Calculated properties

Compound  Space group  Functional  Remark  Magnetic moment [μB/atom]
Cd11In  Amm2, No. 38  r2SCAN  -  0.00
Cu2In2TeS3  C2  HSE06  -  0.00
LiNb2Ru3  P-3m1, No. 164  r2SCAN  -  0.00
CdSc2O4  Fd-3m  r2SCAN  -  0.00
Ba2MgO3  C2/c, No. 15  r2SCAN  -  0.00
Ag2HgSiTe4  I-42m, No. 121  r2SCAN+rVV10  -  0.00
columbite FeNb2O6  -  r2SCAN+U  the magnetic order is undecided  0.00
In3S4  C2/m, No. 12  r2SCAN  -  0.00
YScSe3  Cmcm, No. 63  r2SCAN  -  0.00
Cu3AsS4  Pmn21  HSE06  -  0.00
Pd4Au3Ga  P4/mmm, No. 123  r2SCAN+rVV10  -  0.00
CdBiP  C2, No. 5  r2SCAN+rVV10  -  0.00